DFT results

Calculations on Sc6AsSe5 (space group C2/m) with PET-OMat-S (machine-learned potential) yield a volume per atom of 20.7 Å3/atom.
With HSE, we obtain for CoLa4Te2 (100) (space group I4/mmm) (thickness t = 7.3 Å) a DOS within ~0.2 eV of EF of 0.562 states/eV per atom.
Calculations on the Bi(Mo) defect (site 2 of 6) in Mo6Nb2CN7 (space group P3m1) (16.7% Bi-doped) with GGA-PBEsol yield a DOS within ~0.4 eV of EF of 0.346 states/eV per atom.
Calculations on a neutral B interstitial in Ga4BAs5 (space group I-4) (40-atom cell, from the pure elements) with GGA-PBEsol (remark: doubtful) yield a ΔEf of 3.19 eV.